## Ga2Fe5Mn5 (C2/m, No. 12)
r²SCAN results
volume per atom: 13.0 Å³ per atom